crystal	symmetry	theory	⟨ε_2^inter⟩ (800–2500 nm)
Nb-Co compound NbCo5	Cmmm	r2SCAN meta-GGA	47